Computed values

Ti3B2Si [P6_3/mmc] | DFT (PBEsol) | DOS near E_F (about ±0.4 eV): 0.565 states/eV per atom
TiPt3SSe7 [Pm], at 4 GPa | r2SCAN meta-GGA (remark: doubtful) | DOS near E_F (about ±0.4 eV): 0.211 states/eV per atom
Nd2V2O7 [Fd-3m], +1.5% biaxial strain in the (001) plane | DFT (PBEsol) | DOS near E_F (about ±0.4 eV): 1.307 states/eV per atom | spin polarisation near the Fermi level: 99.01 % | maximum local spin moment: 2.860 Bohr magnetons | mean biaxial stress (tension positive): 4.766 GPa
PtNi6CuAl8 [Pmmm], -0.5% uniaxial strain along [001] | DFT-LDA | DOS near E_F (about ±0.4 eV): 0.341 states/eV per atom | strain energy per atom: 0.041 meV atom⁻¹ | applied uniaxial stress (σ > 0 for tension): -0.340 GPa
Sn2SiGeSe8 [P-1] | revPBE | DOS near E_F (about ±0.4 eV): 0.239 states/eV per atom
spinel Mg2VO4, no spin | r2SCAN meta-GGA (remark: doubtful: the average over energy may be far from the value at the Fermi level itself, and can even change the other way) | DOS near E_F (about ±0.4 eV): 0.734 states/eV per atom
Sr2PdAu3Ge4 [C222] | DFT (PBEsol) | DOS near E_F (about ±0.4 eV): 0.393 states/eV per atom
IrMn [P4/mmm], -1.2% biaxial strain in the (001) plane | SCAN | DOS near E_F (about ±0.4 eV): 0.965 states/eV per atom | maximum local spin moment: 2.920 Bohr magnetons | strain energy per atom: 4.341 meV atom⁻¹ | mean biaxial stress (tension positive): -4.487 GPa